| Crystal | Theory | d_min(B–Ir), adsorbate B to surface Ir [Å] | d_min(Cl–Ir), adsorbate Cl to surface Ir [Å] | r_max(Cl–B), adsorbate-internal bonds [Å] |
|---|---|---|---|---|
| BCl2(ads) on Ir(111) | rev-vdW-DF2 | 2.15 | 2.46 | 1.93 |